We ran SevenNet-0 (machine-learned potential) on Hf6N2O (P-31m) and found that its elastic constant C44 is 38.09 GPa, its Poisson's ratio (Hill average) is 0.376, its longitudinal speed of sound in a polycrystal is 4.294 km/s, its transverse speed of sound in a polycrystal is 1.917 km/s and its elastic Debye temperature is 259.2 K. When monoclinic Mo2S2SeTe (Cm, No. 8) (-1% biaxial strain in the (100) plane) is calculated with HSEsol, the computed smallest direct gap is 1.748 eV. When MgZnSn2As4 (Pc) is calculated with HSE06, the lowest optical phonon at the zone centre (negative if imaginary) is 48.31 cm⁻¹. When monoclinic BiCsN (C2/m, No. 12) (+1% biaxial strain in the (010) plane) is calculated with r²SCAN+SOC, the volume is 38 Å³ per atom. We ran SevenNet-0 (machine-learned potential) on V2Ni3Pd (Pmm2) and found that its formation energy is -0.2 eV per atom. When TaTi2N3 (Amm2) is calculated with r2SCAN, the computed band gap is 0.0 eV. When orthorhombic SnTaV2 (Cmcm, No. 63) (-2.25% biaxial strain in the (001) plane) is calculated with PBEsol (remark: without LO-TO splitting), the highest zone-center phonon frequency is 317 cm⁻¹. We ran HISS on tetragonal Al2Co3V (P4/mmm, No. 123) (+2.4% uniaxial strain along [001]) and found that its density of states within about 0.2 eV of the Fermi level is 0.355 states/eV per atom, its spin polarisation near the Fermi level is -11.82 % and its largest spin moment on one atom is 1.697 μB. We ran PBEsol on Ba2SeS2 (C2/m) and found that its lowest optical phonon at the zone centre (negative if imaginary) is 65.88 cm⁻¹, its mean electronic relative permittivity is 6.348 and its long-wavelength refractive index (mean over directions) is 2.520. When tetragonal Ag2PdY3 (P4/mmm, No. 123) (at 1.5 GPa) is calculated with r2SCAN, the lowest optical phonon at the zone centre (negative if imaginary) is 59.50 cm⁻¹. We ran LDA on tetragonal Co3Ni2Ag (P4/mmm, No. 123) and found that its density of states within about 0.2 eV of the Fermi level is 1.331 states/eV per atom, its spin polarisation near the Fermi level is -77.46 % and its largest spin moment on one atom is 1.680 μB. When hexagonal Ni4PdSr (P-6m2, No. 187) is calculated with PBEsol, the volume is 15 Å³ per atom. When antiperovskite InSc3N (Pm-3m, No. 221) (-3% uniaxial strain along [111]) is calculated with WC, the density of states within about 0.2 eV of the Fermi level is 0.466 states/eV per atom. When cubic Ag7Ir (Fm-3m, No. 225) is calculated with r²SCAN+rVV10, the computed band gap is 0.0 eV. When monoclinic CrVNb4C2N4 (Cm, No. 8) (-3% biaxial strain in the (100) plane) is calculated with optB88-vdW, the density of states within about 0.4 eV of the Fermi level is 0.362 states/eV per atom. We ran r2SCAN on tetragonal NiPt4Co (P4/mmm, No. 123) (+2.25% uniaxial strain along [100]) and found that its net magnetic moment is 0.7 μB per atom.